Simulation summary

[DFT (r2SCAN)] TiTa2W2Cr [C2/m]: DOS within ~0.2 eV of EF = 0.395 states/eV per atom